orthorhombic VIrPd2 [No. 40] was studied in DFT (r2SCAN), where its sizes of spin moments (with spin-orbit coupling, V) equals 0.94 μB.